Computed values

At the r2SCAN with HSE06 band edges level, C on the Mg site in rock-salt MgO (remark: further charges may be stable) shows a N_unpaired (q = +2) of 0.00, a N_unpaired (q = +1) of 1, a N_unpaired (q = 0) of 0.00 and a N_unpaired (q = -2) of 2.

According to r2SCAN with HSE06 band edges, a S vacancy in marcasite FeS2 in Pnnm, No. 58 has a N_unpaired (q = +1) of 1, a N_unpaired (q = 0) of 0.00 and a N_unpaired (q = -3) of 1.

At the r2SCAN with HSE06 band edges level, interstitial F in YOF in Pnma (remark: further charges may be stable) shows a N_unpaired (q = 0) of 1 and a N_unpaired (q = -1) of 0.00.

At the r2SCAN+rVV10 with HSE06 band edges level, an interstitial H atom in C10Cl8 in P21/c, No. 14 shows a N_unpaired (q = +1) of 0.00, a N_unpaired (q = 0) of 1 and a N_unpaired (q = -1) of 0.00.